Simulation summary

Compound	System	Theory	Remark	Barrier for reaching the tetragonal structure [meV per formula unit]
polar orthorhombic (Pca21) HfO2 with Y on 12.5% of the cation sites, Ti on 6.25% of the cation sites and compensating vacancies on 3.12% of the O sites	stress-free, one quasi-random Hf26Y4Ti2O62 cell, uniform polarization reversal through the tetragonal structure	r2SCAN+rVV10	not checked against measurements; the polar phase is strongly distorted; the tetragonal structure is distorted; the reversed state isn't stable	39.2